Calculated properties

- CsN₂H₆Cl (C2/c): r2SCAN+rVV10 shifted to the HSE06 gap photon energy at which the direct absorption coefficient reaches 1 μm⁻¹ 6.00 eV, calculated onset energy in excess of the band gap E_g 0.09 eV, photon energy at which the direct absorption coefficient reaches 10 μm⁻¹ 6.93 eV, 589 nm absorption coefficient due to k-conserving transitions 0.00 per μm, ideal PCE at 0.5 μm absorber thickness (direct transitions only) 0.0 %
- Sn₂Sc₂Eu₂O (I4/mmm): r2SCAN ħω_p 1.05 eV, rms Fermi velocity ⟨v_F²⟩^(1/2) 2.74 ×10⁵ m/s, resistivity–mean free path product (ρλ) 135 ×10⁻¹⁶ Ω m², ħω_p,min 0.83 eV, largest intraband plasma frequency 1.14 eV, resistivity scaling figure of merit ρλ for the best axis 118 ×10⁻¹⁶ Ω m²